Simulation summary

crystal  space group  case  functional  result
RbLiO  P63/mmc  -  HSE06@PBE  calculated lowest direct bandgap 4.379 eV
potassium hexahydridoplatinate(IV)  Fm-3m, cubic  neutral Va(K), 36-atom simulation cell  AM05  total magnetization of the cell 1 μB; highest spin magnetic moment among all atomic sites 0.042 μB
Na3In2CoO6  C2/m, monoclinic  (010)-oriented surface, thickness t = 14.1 Å  HSE06  electron affinity (EA) 2.7 eV
Ge3SSeTe  Cm  (010) surface, 6.0 Å film  HSE06@PBE  electron affinity (EA) 4.3 eV
NaFeN  Cmc2_1, orthorhombic  -1% biaxial strain in the (10-10) plane, indexed on the ordered cell  PBE  length of lattice vector a 2.978 Å; unit-cell parameter b 5.243 Å; c-axis length 9.773 Å
Si2CGe  P3m1, trigonal  (11-20)-oriented surface, thickness t = 5.2 Å  PBE+D3(BJ)  E_vac − EF 5.1 eV
BaCaSb4  Pm, monoclinic  -  PW91  DOS within ~0.4 eV of EF 0.269 states/eV per atom
TiRuIr2O8  Cmm2, orthorhombic  neutral Va(Ir) (site 2 of 2), relative to the pure elements, supercell of 24 atoms  PET-OMAD-S (machine-learned potential)  defect formation enthalpy ΔHf 2.8 eV